Simulation summary

Formula & System & Theory & Remark & Result \\
\hline
Si(111) capped by a monolayer of F, one on each topmost Si & etch step (*Si)3SiF + HF(g) → (*Si)2SiF2 + *SiH (HF breaking the Si-Si back bond), in-plane supercell area: 1.15 nm2 & transition-state theory on r2SCAN+rVV10 & this method missed its lab check on barriers & base-10 logarithm of the forward rate per unoccupied site in s⁻¹, from the gas at 1 Torr, 25 °C -19.6; base-10 logarithm of the forward rate per unoccupied site in s⁻¹, from the gas at 1 Torr, 250 °C -9.9; base-10 logarithm of the forward rate per unoccupied site in s⁻¹, from the gas at 1 Torr, 600 °C -4.7; lg(k/s⁻¹) at 25 °C, reactant already adsorbed -12.5 \\
geminal-silanol-terminated α-quartz SiO$_{2}$(0001) (9.7 OH nm⁻²) & etch step (*O)2SiF2 + CH3F(g) → (*O)SiF3 + *OCH3 (CH3F breaking the Si-O back bond), lateral cell size: 1.44 nm² & transition-state theory on r2SCAN+rVV10 & this method missed its lab check on barriers & log10 of the forward rate per vacant site (s⁻¹) from the gas at a reactant partial pressure of 1 Torr and 25 °C -44.5; log10 of the forward rate per vacant site (s⁻¹) from the gas at a reactant partial pressure of 1 Torr and 250 °C -24.9; log10 of the forward rate per vacant site (s⁻¹) from the gas at a reactant partial pressure of 1 Torr and 600 °C -14.2; log10 of the rate constant in s⁻¹ for passage from the adsorbed state through the TS at 25 °C -41.6; log10 of the rate constant in s⁻¹ for passage from the adsorbed state through the TS at 250 °C -19.3; log10 of the rate constant in s⁻¹ for passage from the adsorbed state through the TS at 600 °C -7.3 \\